Computed values

tantalum ditelluride (TaTe2) in #8 / r2SCAN+rVV10 / largest atomic moment: 0.31 μB / magnetisation: 0.05 T / size of the spin polarisation at Fermi level: 69 % / lead of parallel spins over the best other order: 0.0 meV per magnetic atom
KMnO2 in Pmmn / r2SCAN+U / largest atomic moment: 3.32 μB / magnetisation: 0.00 T / lead of parallel spins over the best other order: -53 meV per magnetic atom
Ta3TiS8 in #160 / r2SCAN+rVV10 (remark: the magnetic order is undecided) / largest atomic moment: 0.28 μB / magnetisation: 0.05 T / size of the spin polarisation at Fermi level: 50 % / lead of parallel spins over the best other order: 1 meV per magnetic atom
Mo3O3Cl11 in #1 / r2SCAN+U+rVV10 (remark: the magnetic order is undecided) / largest atomic moment: 0.62 μB / magnetisation: 0.03 T / lead of parallel spins over the best other order: 0.0 meV per magnetic atom
Hf3Co4CuB2 in P4/mbm / r2SCAN meta-GGA / largest atomic moment: 1.15 μB / magnetisation: 0.36 T / size of the spin polarisation at Fermi level: 73 % / lead of parallel spins over the best other order: 20.2 meV per magnetic atom
Cr2TeO6 in #18 / r2SCAN+U / largest atomic moment: 2.46 μB / magnetisation: 0.00 T / lead of parallel spins over the best other order: -13 meV per magnetic atom [lab value: Cr2TeO6 (tetragonal, P42/mnm): ordered moment 2.5 μB (for Cr, neutron diffraction)]
Ba7Gd2O10 in R-3m / HSE06 hybrid DFT / largest atomic moment: 6.87 μB / magnetisation: 0.00 T
Fe2SrO4 in #65 / r2SCAN+U / largest atomic moment: 3.74 μB / magnetisation: 0.00 T / lead of parallel spins over the best other order: -231 meV per magnetic atom